DFT results

Q: What does r2SCAN give for Ti3InN in Pm-3m?
A: The lowest bulk plasmon energy is 15.57 eV.